OFR2 gives Sn3PbO8 [Pm] (remark: doubtful: it includes the strain energy of another functional's geometry) an alloy formation enthalpy from the Pnma parent compounds PbO2 and SnO2 of 10.68 meV per atom.